{"compound": "AuNb", "space_group": "P4/nmm", "method": "r²SCAN, from the Fermi surface", "average plasma frequency [eV]": 3.18}
{"compound": "CuLaS2", "space_group": "P21/c", "method": "MPB, on r²SCAN with the gap of HSE06", "smallest distance between the centers of two waveguides for 1310 nm light [nm]": 1148}
{"compound": "BaLi2GeO4", "space_group": "I-42m", "method": "hybrid DFT (HSE06)", "formation enthalpy [eV atom⁻¹]": -2.25}
{"compound": "CaAl2P2O8F2", "space_group": "C2", "method": "r²SCAN+U", "4-phonon to total scattering rate ratio τ_4ph⁻¹/τ_tot⁻¹ for heat-carrying modes (phonon BTE, r2SCAN+U, 300 K) [%]": 7.8}
{"compound": "LaMg5Ga2", "space_group": "Immm", "system": "(103) surface", "method": "DFT (r2SCAN)", "workfunction [eV]": 3.96}
{"compound": "TaSr2Na3O6", "space_group": "Fddd", "method": "PBE0", "computed E_g^dir [eV]": 6.15, "crystallographic density D_x [g/cm^3]": 5.06, "decomposition energy (negative if stable) [meV per atom]": 10}
{"compound": "Ba2HoTaO6", "space_group": "I4/m", "method": "HSE06 with spin-orbit coupling where it matters, over all directions", "remark": "without spin-orbit coupling", "electron effective mass m* [m_e]": 0.64}
{"compound": "AuGeTe", "space_group": "P213", "system": "start: r²SCAN", "method": "G0W0@r²SCAN", "G0W0 electron lifetime at 2 eV [fs]": 8.3, "electron IMFP at 2 eV (G0W0) [nm]": 3.21, "hot-hole lifetime at 2 eV (G0W0) [fs]": 6.9, "hole λ_inel (2 eV, G₀W₀) [nm]": 3.2, "electron IMFP at 5 eV (G0W0) [nm]": 1.3}
{"compound": "AgIn2AsTe2", "space_group": "Cc", "system": "temperature: 600, bands: hse06, carriers: electrons, doping: 19", "method": "AMSET without the carriers' screening of phonons (r²SCAN's bands fitted to HSE06's, with spin-orbit coupling)", "electron mobility at 600 K (AMSET) [cm²/Vs]": 958, "second-best-axis μ_n at 600 K computed with AMSET [cm²/Vs]": 950, "ratio of POP to total scattering rate for electrons in the pristine crystal at T = 600 K [%]": 95, "inverse electron lifetime due to polar phonons in the impurity-free crystal at 600 K [per ps]": 23.0, "AMSET carrier mobility at an n-type doping level of 10¹⁹ cm⁻³ and T = 600 K [cm²/Vs]": 446, "electrical conductivity σ calculated with AMSET for 10¹⁹ cm⁻³ electron doping at 600 K [S/cm]": 715}
{"compound": "CuBSeS", "space_group": "I212121", "system": "gap: own, wavelength: 1550, height: 310", "method": "MPB, on r²SCAN", "smallest distance between the centers of two waveguides for 1550 nm light [nm]": 1235}
{"compound": "MoTe2", "space_group": "R3m", "method": "G0W0@r²SCAN", "G₀W₀ onset energy for fast impact ionization by hot electrons [eV]": 3.04, "computed E_g (G0W0, as used in the ionization rates) [eV]": 0.84, "G0W0 onset of fast hole-initiated impact ionisation [eV]": 3.0, "G0W0 electron lifetime at 15 eV above the CBM [fs]": 0.54, "experiment": "MoTe2 (phase not stated): band gap = 1.0 eV (bulk)"}
{"compound": "NbCoB2", "space_group": "Pnma", "method": "DFT (r2SCAN)", "crystallographic density D_x [g/cm^3]": 7.51, "decomposition energy (negative if stable) [meV per atom]": 16, "cohesive energy per atom [eV atom⁻¹]": 6.47, "total density of states (TDOS) at E_F [per eV per atom]": 0.37}
{"compound": "AlPdSc2", "space_group": "Fm-3m", "system": "(331) facet", "method": "DFT (r2SCAN)", "workfunction [eV]": 3.62}
{"compound": "NaSH", "space_group": "P21/m", "method": "GW (G0W0@r²SCAN)", "computed band gap [eV]": 5.81}
{"compound": "ThCu2K2S4", "space_group": "C2/m", "method": "hybrid DFT (HSE06)", "highest Γ-point phonon frequency without LO–TO splitting (HSE06) [cm⁻¹]": 309, "HSE06 Raman efficiency of the most intense line between 150 and 450 cm⁻¹ [10⁻⁹ per cm and steradian]": 213.6, "total Raman scattering efficiency in the 150–450 cm⁻¹ range (HSE06, LO modes excluded) [10⁻⁹ per cm and steradian]": 425.1, "area of the dominant Raman band in the 150–450 cm⁻¹ window normalised to the whole-spectrum area, from the HSE06 hybrid functional [%]": 30, "HSE06 phonon frequency ω of the strongest Raman-active mode with 150 < ω < 450 cm⁻¹ [cm⁻¹]": 309}
{"compound": "Hf2NbMn3", "space_group": "P21/m", "system": "wavelength: 633, thickness: 10", "method": "DFT (r2SCAN)", "lowest plasma energy ħω_p over all polarisations [eV]": 2.41, "second-highest principal plasma energy divided by the highest": 0.80, "633 nm reflectivity [%]": 54, "plasmonic quality factor −ε_1/ε_2 at 633 nm": 0.00, "lightness L*": 79, "CIELAB red–green component": 0.00}
{"compound": "gamma-In2Se3", "method": "r²SCAN+rVV10", "computed Kane energy at the minimum direct band gap [eV]": 1.75}
{"compound": "InOBr", "space_group": "Pmmn", "method": "hybrid DFT (HSE06)", "computed E_g^dir [eV]": 3.51}
{"compound": "Ca2AsI", "space_group": "R-3m", "system": "temperature: 300", "method": "Boltzmann equation in PET-MAD, on a structure that the potential relaxed and DFT didn't", "average phonon thermal conductivity at 300 K from Boltzmann transport with an ML potential [W m-1 K-1]": 1.98, "lattice thermal conductivity along the most conductive direction at 300 K from the Boltzmann transport equation with a machine-learned potential [W m-1 K-1]": 2.31, "lowest principal lattice thermal conductivity (LTC) at 300 K from a phonon BTE calculation with a machine learning potential (MLP) [W m-1 K-1]": 1.34, "ratio of κ_L along the most conductive direction to that along the least conductive at 300 K (Boltzmann transport, ML interatomic potential)": 1.72, "isotopically pure mean κ_L at 300 K (MLIP, BTE) [W m-1 K-1]": 1.99, "average phonon linewidth as a percentage of frequency at 300 K from a BTE calculation with a machine learning potential (MLP) [%]": 2.17}
{"compound": "Ti8O13", "space_group": "P-1", "method": "DFT (r2SCAN)", "crystallographic density D_x [g/cm^3]": 4.28, "decomposition energy (negative if stable) [meV per atom]": 72, "cohesive energy per atom [eV atom⁻¹]": 6.69, "total density of states (TDOS) at E_F [per eV per atom]": 0.18}
{"compound": "Mo4Gd2O15", "space_group": "P-1", "method": "r²SCAN+U with independent particles and r²SCAN+U's gap", "Abbe no.": 14.0, "spread in the absorption edge across light polarizations [eV]": 0.38, "high-frequency dielectric constant ε_∞ in the independent-particle approximation": 4.62, "α(589 nm) [per μm]": 0.00, "photovoltaic efficiency limit for an absorber thickness of 30 nm [%]": 0.75}
{"compound": "SnCaN2", "space_group": "Pna21", "method": "G0W0@r²SCAN (with r²SCAN's spin-orbit coupling added)", "computed smallest direct gap from G0W0 with spin-orbit coupling [eV]": 2.68, "lowest direct bandgap relative to the fundamental bandgap (one-shot GW with spin-orbit interaction) [eV]": 0.00}
{"compound": "Ta6S", "space_group": "P-1", "method": "DFT (r2SCAN)", "⟨ε_2^inter⟩ (λ = 800–2500 nm)": 43.6, "average C_abs/V of a small sphere in water (λ = 700–1350 nm) [μm² per μm³]": 3.7, "average C_abs/V of a small sphere in water (λ = 400–700 nm) [μm² per μm³]": 11.0}
{"compound": "ZnCd2S3", "space_group": "Cmc21", "method": "hybrid DFT (HSE06)", "computed E_g^dir [eV]": 2.48, "crystallographic density D_x [g/cm^3]": 4.55, "decomposition energy (negative if stable) [meV per atom]": 5}
{"compound": "Ni4YGe2", "space_group": "Pnma", "system": "(102) facet, NM calculation", "method": "DFT (r2SCAN)", "specific surface energy [J m⁻²]": 1.25}
{"compound": "ordered ZnTe0.5Se0.5", "space_group": "R3m", "method": "Boltzmann equation in r²SCAN", "ratio of coherence conductivity κ_c to total lattice thermal conductivity κ_L at 300 K (BTE with the r2SCAN functional) [%]": 0.66, "max/min LTC anisotropy at 300 K (DFT-r2SCAN + BTE)": 1.05, "lattice thermal conductivity along the least conductive direction at 300 K (BTE, r2SCAN) [W m-1 K-1]": 10.89, "average phonon linewidth-to-frequency ratio at 300 K from the Boltzmann transport equation with r2SCAN [%]": 1.05, "mean κ_lat at T = 300 K obtained by solving the phonon Boltzmann equation with r2SCAN force constants [W m-1 K-1]": 11.22}
{"compound": "CrAuO4", "space_group": "P-1", "method": "Boltzmann equation in r²SCAN+U", "remark": "without scattering by spins", "lattice thermal conductivity anisotropy κ_max/κ_min at 300 K (r2SCAN+U, BTE)": 2.47, "κ_lat along the lowest-conductivity axis (T = 300 K, BTE, r²SCAN+U) [W m-1 K-1]": 6.11, "average lattice thermal conductivity at 300 K from the Boltzmann transport equation with r2SCAN+U [W m-1 K-1]": 11.36, "κ_l,avg at T = 300 K and grain size d = 20 nm from r²SCAN+U [W m-1 K-1]": 3.61}
{"compound": "InGaBi2", "space_group": "I-42d", "system": "(110) surface", "method": "DFT-PBEsol", "workfunction [eV]": 4.11}
{"compound": "SnMg2GeN4", "space_group": "Pc", "system": "temperature: 300, grain: 20", "method": "hybrid DFT (HSE06)", "lattice thermal conductivity along the c axis at 300 K (BTE, HSE06) [W m-1 K-1]": 48.15}
{"compound": "AgYTe2", "space_group": "P-421m", "method": "r²SCAN+rVV10", "magnetic moment per atom [μ_B/atom]": 0.00}
{"compound": "Ti3AlC", "space_group": "Pm-3m", "system": "no spin", "method": "DFT (r2SCAN)", "crystallographic density D_x [g/cm^3]": 4.19, "cohesive energy per atom [eV atom⁻¹]": 5.71, "total density of states (TDOS) at E_F [per eV per atom]": 0.527}
{"compound": "Zr3Y5N8", "space_group": "R-3m", "method": "DFT (r2SCAN)", "K_0 [GPa]": 204}